AlAuTi [P6_3/mmc], +0.75% (10-10) biaxial strain
functional: PET-OMat-S (machine-learned potential)
strain energy: 1.240 meV atom⁻¹
average in-plane stress (σxx + σyy)/2 (tensile > 0): 1.598 GPa

GaNiAu4 [Cmmm]
functional: r2SCAN+rVV10
DOS near EF (about ±0.2 eV): 0.377 states/eV per atom

NbCoPb2O6 [Fm-3m]
functional: PET-OMAD-S (machine-learned potential)
atomic volume: 11.8 Å³/atom

ScSb3Se4Te2 [Cm], -3% axial strain in the [010] direction
functional: HSE06+D3
lattice parameter a: 20.30 Å
lattice parameter b: 3.894 Å
length of lattice vector c: 7.327 Å
ρ_calc: 5.654 g/cm³
mean nearest-neighbour (NN) spacing: 2.708 Å
minimum distance from Se to its nearest neighbors: 2.641 Å

Nb3Cr [P4/mmm]
functional: r2SCAN-L
formation enthalpy: 0.07 eV/atom

La2SiO5 [C2/c], +3% biaxial strain in the (001) plane
functional: r2SCAN+SOC
atomic volume: 16.8 Å³/atom

Ga4SnS7 [Pc], (001) in-plane biaxial strain of +2%, no out-of-plane cell relaxation
functional: MACE-MPA-0 (machine-learned potential)
strain energy: 4.512 meV atom⁻¹
average in-plane stress (σxx + σyy)/2 (tensile > 0): 1.384 GPa

PtTa4Ti5 [P4/mmm]
functional: HSE06
remark: doubtful: it includes the strain energy of another functional's geometry
formation enthalpy: -0.11 eV/atom

bismuth oxysulfide [Pnnm]
functional: PBEsol
median of the optical transition energies: 4.032 eV

Pd6MnZr [P4/mmm]
functional: PBEsol
magnetic moment: 0.52 μB per atom

Ir4Rh4Zn4Al3In [P-42m]
functional: HSE06
formation enthalpy: -0.77 eV/atom

Bi3Ba6O2 [I4/mmm]
functional: HSE06
atomic volume: 36.8 Å³/atom